Calculated properties

Calculations on Pr3Ru2O8 (P4/mmm) with r2SCAN yield a volume per atom of 14.4 A^3/atom.